formula & system & method & remark & smallest bonded N–C distance [Å] & longest N-C bond distance [Å] & d_N-Si [Å] & vertical position with respect to the top non-H surface atom prior to adsorption [Å] \\
\hline
SiO₂(101) (α-cristobalite, single SiOH: 4.9 nm⁻²) & N atom (in C4H12NO3Si; bonded to 2 C and Si) of the adsorbed product of the step O-SiH2(NEt2)* + O3 → O-SiH2(NEtCHMe-OOOH)* (earlier: SiH2(NEt2)2 binds at O-H and loses NEt2 as HNEt2), adsorbate coverage of 0.61 per nm² & r2SCAN+rVV10 & the product may have lower forms & 1.42 & 1.47 & 1.73 & 2.6 \\